Calculated properties

Ni(PF₃)₃ adsorbed on the Ni/Si termination of NiSi(111) by rev-vdW-DF2 -> shortest Ni–Si bond length between adsorbate and surface 2.39 angstrom, shortest adsorbate-surface Ni-Ni bond length 2.65 angstrom, longest Ni-P bond length in the adsorbate 2.12 angstrom, longest F-P bond length in the adsorbate 1.59 angstrom
Ni(CH3C(O)CHC(CH2)O) adsorbed on Si-terminated NiSi2(111) by rev-vdW-DF2 -> shortest Ni–Si bond length between adsorbate and surface 2.21 angstrom, shortest adsorbate-surface Ni-Ni bond length 2.56 angstrom, shortest O–Si bond length between adsorbate and surface 1.71 angstrom, longest Ni-C bond length in the adsorbate 2.16 angstrom, length of the longest C-C bond within the adsorbed species 1.49 angstrom, longest C-O bond length in the adsorbate 1.41 angstrom